Simulation summary

Hg4PbS5 (Imm2) was studied in evGW0@r2SCAN, where its calculated energy gap equals 1.3 eV.

Within PBEsol+D3, KBa2TlI6 (R3) is found to have an orientationally averaged effective hole mass (harmonic average) of 4.393 m_0.

Within r²SCAN, ZnZr3N (Pm-3m) is found to have a calculated energy gap of 0.0 eV.

Within TPSS, ScCu5 (F-43m) is found to have a DOS near E_F (about ±0.2 eV) of 0.589 states/eV per atom.

ordered In0.2Ga0.6Al0.2P (R3m) was studied in PET-OMAD-S (machine-learned potential), where its volume equals 21 A^3/atom.

Within PBEsol, TaSnGe2 (Pmc21) is found to have a calculated energy gap of 0.0 eV.

ZnBa2O3 (Pnma) (lattice parameters set to Sr2ZnO3 values) was studied in rigid-ion Morse (force field), where its min. optical phonon freq. at Γ (imag. as negative) equals 39.22 cm-1.

Within LDA, WVS2Te2 (P-6m2) is found to have a net spin moment of 0.1 μB per atom.